First-principles data

Calculations on LiYZr₇O₁₆ (F4̄3m, cubic) with HSE yield a magnetic moment of 0.00 μ_B/atom.
Calculations on CuAu(CN)2 (Immm) with r²SCAN yield a magnetic moment of 0.00 μ_B/atom.
Calculations on Mn3AlH (P4mm) with r²SCAN yield a magnetic moment of 0.00 μ_B/atom.
Calculations on AgInS₂ (F4̄3m, cubic) with GGA-PBE yield a magnetic moment of 0.00 μ_B/atom.
Calculations on CaPt (Pm3̄m, cubic) with GGA-PBE yield a magnetic moment of 0.00 μ_B/atom.
Calculations on HgIn₆Bi₂ (R3̄m, rhombohedral) with r²SCAN yield a magnetic moment of 0.00 μ_B/atom.
With r2SCAN+U, we obtain for LiMnPO₄ (Pc, monoclinic) a magnetic moment of 0.00 μ_B/atom.
Calculations on CaZn2F6 (P63/mcm) with r²SCAN yield a magnetic moment of 0.00 μ_B/atom.
Calculations on RbMnP (P4/nmm, tetragonal) with r²SCAN yield a magnetic moment of 0.00 μ_B/atom.
Calculations on Sr₂AlPaO₆ (I4/m, tetragonal) with GGA-PBE yield a magnetic moment of 0.00 μ_B/atom.
Calculations on Gd₈O₅N₄H₂ (R3m, rhombohedral) with r²SCAN (remark: the magnetic order is undecided) yield a magnetic moment of 0.00 μ_B/atom.
With HSE, we obtain for Sm₄Ni₃WO₁₂ (P1̄, triclinic) (remark: 4f moments left out) a magnetic moment of 0.10 μ_B/atom.
With r2SCAN+U, we obtain for Na₂Ni₃RuO₈ (P1̄, triclinic) (remark: the magnetic order is undecided) a magnetic moment of 0.29 μ_B/atom.
With r2SCAN+U+rVV10, we obtain for LiNiO2 (P-1) (remark: the magnetic order is undecided) a magnetic moment of 0.25 μ_B/atom.
Calculations on KCrF₃ (C2/m, monoclinic) with r²SCAN yield a magnetic moment of 0.00 μ_B/atom.
Calculations on La2Ni3Si5 (Ibam) with r²SCAN yield a magnetic moment of 0.00 μ_B/atom.
Calculations on SrGeIrO₆ (P312, trigonal) with HSE yield a magnetic moment of 0.00 μ_B/atom.
Calculations on ZrBr2 (P-1) with r2SCAN+rVV10 yield a magnetic moment of 0.00 μ_B/atom.
Calculations on NiV₂N₂ (I4/mmm, tetragonal) with r²SCAN yield a magnetic moment of 0.00 μ_B/atom.
With r²SCAN, we obtain for YScGe₂ (Amm2, orthorhombic) a magnetic moment of 0.00 μ_B/atom.
With r2SCAN+U+rVV10, we obtain for MnFeBr₄ (P2₁2₁2, orthorhombic) a magnetic moment of 0.00 μ_B/atom.
With r2SCAN+rVV10, we obtain for Os₂TlP₂ (I4/mmm, tetragonal) a magnetic moment of 0.00 μ_B/atom.
With r2SCAN+rVV10, we obtain for LiClO₄ (Cc, monoclinic) a magnetic moment of 0.00 μ_B/atom.
Calculations on BaBi2NiO6 (P21) with r2SCAN+U yield a magnetic moment of 0.00 μ_B/atom.